Calculated properties

Crystal & Space group & Theory & DOS near E$_F$ (about ±0.4 eV) [states/eV per atom] & Spin polarization ratio near the Fermi energy [%] & Largest single-site spin moment (m$_{max}$) [μB] \\
\hline
Al$_5$Mn$_2$Sc & I4/mmm & PBEsol & 0.490 & -18.20 & 2.179 \\